Ca8MgNiPtCd [Imm2] / DFT-r2SCAN / ρ 3.26 g/cm³ / E_hull (compound itself excluded from the hull) 27 meV/atom / crystal binding energy relative to isolated atoms 2.77 eV atom⁻¹ / Fermi-level density of states 0.73 per eV per atom
BaGa2Si4 [Fddd] / DFT-r2SCAN / ρ 4.14 g/cm³ / E_hull (compound itself excluded from the hull) 48 meV/atom / crystal binding energy relative to isolated atoms 4.00 eV atom⁻¹ / Fermi-level density of states 0.22 per eV per atom
scheelite-type bismuth orthoarsenate / DFT-r2SCAN / ρ 7.60 g/cm³ / E_hull (compound itself excluded from the hull) -136 meV/atom / crystal binding energy relative to isolated atoms 4.18 eV atom⁻¹ [expt.: density = 7.64 g/cm³ (tetrarooseveltite, scheelite type, from X-ray cell)]
rhombohedral BiAlO3 / DFT-r2SCAN / ρ 8.47 g/cm³ / E_hull (compound itself excluded from the hull) 53 meV/atom / crystal binding energy relative to isolated atoms 5.14 eV atom⁻¹ [expt.: density = 8.201 g/cm³ (perovskite, from unit-cell volume)]
Li3Ru4O8 [R3m] / DFT-r2SCAN / ρ 6.26 g/cm³ / crystal binding energy relative to isolated atoms 4.85 eV atom⁻¹ / Fermi-level density of states 0.228 per eV per atom
LiSiBO4 [I-4, No. 82] / DFT-r2SCAN / ρ 2.77 g/cm³ / E_hull (compound itself excluded from the hull) -8 meV/atom / crystal binding energy relative to isolated atoms 6.17 eV atom⁻¹
Mg3VO4 [Pm-3m, No. 221] / r²SCAN+U / ρ 4.08 g/cm³ / E_hull (compound itself excluded from the hull) 18 meV/atom
LiMg3SnB4H [P3m1, No. 156] / DFT-r2SCAN / ρ 3.35 g/cm³ / crystal binding energy relative to isolated atoms 3.86 eV atom⁻¹ / Fermi-level density of states 0.19 per eV per atom
ScZn3 [Pm-3m, No. 221] / DFT-r2SCAN / ρ 6.10 g/cm³ / E_hull (compound itself excluded from the hull) 99 meV/atom / crystal binding energy relative to isolated atoms 2.37 eV atom⁻¹ / Fermi-level density of states 0.79 per eV per atom
HgBe4TeSe3 [R3m, No. 160] / DFT-r2SCAN / ρ 5.61 g/cm³ / E_hull (compound itself excluded from the hull) 58 meV/atom / crystal binding energy relative to isolated atoms 3.51 eV atom⁻¹ / Fermi-level density of states 0.06 per eV per atom
Ag3Pb2Sn3P6 [I-43m, No. 217] / DFT-r2SCAN / ρ 6.39 g/cm³ / crystal binding energy relative to isolated atoms 3.20 eV atom⁻¹
RaCu [P6_3/mmc, No. 194] / DFT-r2SCAN / ρ 6.30 g/cm³ / crystal binding energy relative to isolated atoms 2.65 eV atom⁻¹ / Fermi-level density of states 0.427 per eV per atom
TiNb2O3 [P4/mmm, No. 123] / DFT-r2SCAN / ρ 6.47 g/cm³ / E_hull (compound itself excluded from the hull) 20 meV/atom / crystal binding energy relative to isolated atoms 6.75 eV atom⁻¹ / Fermi-level density of states 0.20 per eV per atom
alpha-HgI2 [P42/nmc] / r²SCAN+rVV10 / ρ 6.25 g/cm³ / E_hull (compound itself excluded from the hull) -67 meV/atom / crystal binding energy relative to isolated atoms 1.54 eV atom⁻¹ [expt.: density = 6.28 g/cm³ (red tetragonal, 298 K), cohesive energy = 1.31 eV per atom (heats of formation)]
NH4GeBO4 [Pna2_1, No. 33] / DFT-r2SCAN / ρ 3.10 g/cm³ / E_hull (compound itself excluded from the hull) 0 meV/atom / crystal binding energy relative to isolated atoms 4.60 eV atom⁻¹
La2ZnSb4 [P-4m2] / DFT-PBEsol / ρ 7.16 g/cm³ / E_hull (compound itself excluded from the hull) -41 meV/atom / Fermi-level density of states 0.36 per eV per atom